Calculated properties

With DFT (PBE), we obtain for a two-dimensional crystal of MoVS4 a net magnetic moment of 0.10 μB/atom.